Computed values

crystal; system; method; remark; bulk energy difference ΔE, parent phase minus monoclinic (P21/c) phase [meV per cation]
unsupported (110) nanosheet comprising 2 cationic layers of t-HfO2 (P42/nmc); both surfaces with 2 × (2 F in place of one O) per 26 Å² cell each, indexed to a 3.6 Å × 3.6 Å × 5.2 Å cell; PBEsol on r²SCAN+rVV10 geometries; not checked against measurements; 134.8
unsupported (100) nanosheet comprising 8 cationic layers of t-ZrO2 (P42/nmc); indexing cell 3.6 Å × 3.6 Å × 5.2 Å, O-to-NH substitution density of 3 per 37 Å² per side; one-shot HSE06 on r²SCAN+rVV10 orbitals and geometries; not checked against measurements; 96.6
free-standing (001) slab of polar orthorhombic (Pca21) Hf0.5Zr0.5O2 with 6 cation layers; polar axis: c, cation order: alternating Hf/Zr planes, H2O uptake per face: 3 per 26 Å² cell, face labels: by as-cut polarization; one-shot HSE06 on r²SCAN+rVV10 orbitals and geometries; not checked against measurements; 66.7